First-principles data

Crystal; System; Method; Remark; N-C bond distance [Å]; N-Hf bond distance [Å]; Vertical distance above the highest heavy atom of the adsorbate-free surface [Å]
α-cristobalite SiO2(101) slab with single (Q3) silanols at a coverage of 4.9 nm⁻²; "N atom (in C6H18HfN3OZn; bonded to 2 C and Hf; one of 2 alike) of the adsorbed product of the step Zn-O-H* + Hf(NMe2)4 → Zn-O-Hf(NMe2)3* + HNMe2 (earlier: ZnMe2 binds at O-H and loses Me as CH4, then H2O replaces the grafted group's Me with OH, releasing CH4), coverage 0.61 per nm²"; r2SCAN+rVV10; the product may have lower forms; 1.45; 2.04; 4.6